Compound; Symmetry; Theory; Remark; Formation energy [eV/atom]
Ag2Au2SnPbO4; C2, #5; MACE-MPA-0 (machine-learned potential); -; -0.64
Ta4GaZnC2; P-6m2, #187; DFT (r2SCAN); -; -0.53
Bi3AsS6; R3m, #160; rVV10; -; -0.39
HfRh4Zn2Si; P4/mmm, #123; DFT (PBEsol); -; -0.79
Ba2OTe; P4/nmm; DFT (r2SCAN); doubtful: two programs disagree under PBEsol; -2.51
YTi2TaO8; I-4m2; DFT (LDA); -; -3.40
YAsO3; R3m, #160; SCAN; -; -2.67
Au2GeSe3; Imm2, #44; r²SCAN+SOC; -; -0.03
ScRu2P2; I4/mmm, #139; AM05; doubtful: it includes the strain energy of another functional's geometry; -1.02
Nb4GaSiN2; P-6m2, #187; DFT (LDA); doubtful: it includes the strain energy of another functional's geometry; -0.94
MgBeGe2Sb4; I-4, #82; DFT (r2SCAN); -; -0.03
Na3WO3F3; R3, #146; AM05; -; -2.53